Computed values

At the HSE06 level, a Mn(Ta) center in fergusonite LuTaO4 (No. 15) (site fraction 1/4) shows a calculated largest energy gap near the Fermi level of 2.862 eV, a calculated energy gap between occupied and unoccupied states of 2.862 eV, a net spin magnetization integrated over the cell of 2 Bohr magnetons and a maximum atom-resolved spin moment of 1.795 Bohr magnetons.
According to vdW-DF3-opt1, the (11-20) surface of Zr2GaC (R3m) (9.9 Å film) has a work function φ of 3.05 eV.
At the SG4 level, La2OsFeSi4 (No. 6) shows a calculated Eg of 0.00 eV.
According to mBEEF, MgPd4Zn3 (No. 123) (remark: doubtful: it includes the strain energy of another functional's geometry) has a formation energy from the elements of -0.67 eV/atom.
According to MACE-MPA-0 (machine-learned potential), a V(Ti)[0] center (14-fold site) in Ti5Ge2Si (No. 69) (32-atom supercell, elemental reference states) has a formation energy of 2.02 eV.
According to LDA, Ca3MgIn (No. 63) has a N(E) within ~0.2 eV of EF of 0.599 states/eV per atom.
According to PBEsol, the (11-20) surface of SrNiH6 (R-3m) (4.7 Å film) has an electron affinity χ of 2.96 eV.
According to BEEF-vdW, the (100) surface plane of LaRhNiAl2 (No. 129) (4.3 Å slab) has a work function φ of 2.87 eV.
At the r2SCAN level, KIn2ClBr2 (I4/mmm) shows a calculated largest energy gap near the Fermi level of 1.887 eV and a calculated energy gap between occupied and unoccupied states of 1.887 eV.
At the PBEsol level, the (111) surface plane of Cu3Si (No. 221) (6.2 Å slab) shows a calculated Eg of 0.00 eV.
At the PBEsol level, the (101) surface plane of Ba5Mg4In4 (No. 12) (9.4 Å slab) (remark: doubtful: the cells may differ in a second way, such as a distortion that only some of them made, so their differences needn't come from the stated change) shows a surface energy σ of 0.52 J/m².
At the r²SCAN+D3(BJ) level, Ir substituting for Ta (13-fold site) in Ta2Se (P4/nmm) (1 in 16) shows a unit-cell parameter a of 3.352 Å, a cell parameter along the c axis of 10.07 Å, a ⟨d⟩ from the doped site to its 13 NNs of 2.975 Å and a relative change in volume per atom of 0.949 %.
According to HSE06, the (001) surface of Co2Ge (P4/nmm) (17.5 Å film) (remark: doubtful: it includes the strain energy of another functional's geometry) has a surface energy σ of 1.19 J/m².
At the SG4 level, Ti3Ga (No. 221) shows a formation energy from the elements of -0.36 eV/atom.
According to r2SCAN, Lu substituting for La in LiLa2FeO6 (R-3) (25% Lu) (remark: not the ground state) has a net spin magnetization integrated over the cell of 6 Bohr magnetons and a maximum atom-resolved spin moment of 2.465 Bohr magnetons.
According to r²SCAN+rVV10, Ge2SbS3 (No. 11) has a N(E) within ~0.4 eV of EF of 0.185 states/eV per atom.